According to DFT (r2SCAN), SrCaSn (space group F-43m) has a net magnetic moment of 0.0 μB/atom.
According to DFT (r2SCAN), SnMoO4 (space group P2_1/c) has a ratio of the second-greatest to the greatest of the three principal plasma energies of 0.91, a share of sunlight that a flat surface absorbs of 74 %, a transmittance of daylight through a film 200 nm thick of 19 %, a plasmonic quality −ε1/ε2 at 555 nm of 0.00, a reflectance at 555 nm of 11 % and a contrast of the reflectance between polarisations at 555 nm of 10 points.
At the DFT (r2SCAN) level, Ti2Ge3Si (space group Pmma) shows a net magnetic moment of 0.0 μB/atom.
According to hybrid DFT (HSE06), 2H-LiTaSe2 has a calculated band gap of 1.0 eV.
At the Boltzmann transport at a constant relaxation time (r2SCAN's bands fitted to HSE06's, with spin-orbit coupling) level, P4Se3 (space group R3m) (temperature: 600, bands: hse06, doping: 21) shows a Seebeck coefficient with 10²¹ electrons per cm³ at 600 K from the bands alone of -61 μV/K, a conductivity mass with 10²¹ electrons per cm³ at 600 K of 1.22 mₑ, a complexity factor with 10²¹ electrons per cm³ at 600 K of 0.8, a peak power factor with electrons at 600 K for 10 fs of 12.6 μW/(cm K²), a peak power factor with electrons at 600 K for 10 fs along the best axis of 13.9 μW/(cm K²) and a ratio of the best axis's peak power factor with electrons at 600 K to the worst axis's at that doping of 1.4.
At the DFT (r2SCAN) level, La2Rh3PdGe4 (space group P-4m2) shows a density of 8.66 g/cm³, an energy above competing phases of 30 meV/atom, a cohesive energy of 5.29 eV/atom and a states at Fermi level of 0.80 per eV per atom.
According to r2SCAN+rVV10, SiS2 (space group P-4m2) has a net magnetic moment of 0.0 μB/atom.
According to DFT (r2SCAN), CoFe2TeSe2 (space group Pmmn) has a shear modulus of 13 GPa and a Young's modulus of 31 GPa.
At the r2SCAN+D4 level, TiSe5 (space group P2_1/m) shows a share of sunlight that a flat surface absorbs of 58 %, a plasmonic quality −ε1/ε2 at 633 nm of 0.20, a reflectance at 633 nm of 49 % and a contrast of the reflectance between polarisations at 633 nm of 41 points.
At the hybrid DFT (HSE06) level, MgCd2As2 (space group P-3m1) (carriers: holes) shows a hole mass in HSE06, in the lightest direction of 0.36 mₑ, a hole mass in HSE06, in the heaviest direction of 1.06 mₑ, a density-of-states mass of the holes in HSE06 of 1.74 mₑ, an assured density-of-states mass of the holes in HSE06 of 1.74 mₑ, a complexity factor of the holes in HSE06 of 4.5 and an assured complexity factor of the holes in HSE06 of 4.5.
At the AMSET without the carriers' screening of phonons (r2SCAN's bands fitted to HSE06's, with spin-orbit coupling) level, In4Se3 (space group Pnnm) (temperature: 600, bands: hse06, carriers: electrons, doping: 19) shows a Seebeck coefficient with 10¹⁹ electrons per cm³ at 600 K by AMSET of -195 μV/K, a peak power factor with electrons at 600 K by AMSET of 9.2 μW/(cm K²), a peak power factor with electrons at 600 K by AMSET along the best axis of 13.6 μW/(cm K²), a ratio of the best axis's peak power factor with electrons at 600 K by AMSET to the worst axis's at that doping of 1.8 and a peak figure of merit with electrons at 600 K for an assumed lattice of 0.32.
According to phonons alone in r2SCAN, at 300 K, TiAlGe (space group Cmcm) (spin-orbit: if heavy) has a phonon-limited resistivity at 300 K of 17.86 μΩ cm and a mean free path of electrons at 300 K in r2SCAN, with any correction for spin-orbit coupling of 9.3 nm.
At the DFT (r2SCAN) level, Tb5P2S3 (space group Immm) shows a shear modulus of 63 GPa and a Young's modulus of 155 GPa.
According to r2SCAN with the coupling to phonons, Ca2Tc6Zn7 (space group P31m) (spin-orbit: if heavy) has a Sommerfeld coefficient γ in r2SCAN, with any correction for spin-orbit coupling of 23.80 mJ/(mol K²).
At the hybrid DFT (HSE06) level, LaCu2O4 (space group C2/c) shows a free path beyond which half of the heat is carried at 300 K by the Boltzmann equation in HSE06 of 72.0 nm and a share of the heat-carrying phonons' scattering that is by four-phonon collisions at 300 K by the Boltzmann equation in HSE06 of 3.0 %.
According to r2SCAN+rVV10, Sr4Sb2Se (space group Cc) has a formation energy of -1.6 eV/atom.